Calculated properties

Formula & Space group & Case & Theory & Remark & Result & experimental value \\
\hline
alpha-Ga2O3 & R-3c & -1.6% biaxial strain in the (0001) plane & RPBE & - & theoretical smallest direct gap 3.301 eV & unstrained Ga2O3 (α (corundum), R-3c): smallest direct gap 5.3 eV \\
orthorhombic ordered Sn0.75Ge0.25O2 & Pmm2, orthorhombic & - & SevenNet-0 (machine-learned potential) & - & formation energy -1.65 eV per atom & - \\
Sn2Pt2S4Te3Se & - & sheet, +1.5% uniaxial strain along a shortest lattice vector & GGA-PBEsol & doubtful & work function 4.73 eV & - \\
olivine LiMnPO4 & - & ε_[001] = -1.5%, uniaxial & GGA-PBEsol & not the ground state; doubtful & mean electron effective mass 2.51 electron masses & - \\
In8P3As5 & Pm & Pm order with 42% unlike pairs & GGA-PBEsol & - & energy relative to the Amm2 order with 42% unlike pairs 0.079 meV/atom & - \\
rhombohedral LaAlO3 & - & under biaxial strain of +0.8% in the (0001) plane & GGA-PBE & doubtful & hole mass (harmonic mean over directions) 1.112 m_e & - \\
LiNbO2 & P63/mmc & - & GGA-PBEsol & - & hole mass (harmonic mean over directions) 0.637 m_e & - \\
monoclinic SrCuF3 & P2/m, monoclinic & - & PET-MAD-S 1.6 (machine-learned potential) & doubtful: it relaxed to a cell whose proportions differ from the given one's by over 8% & formation energy -2.86 eV per atom & - \\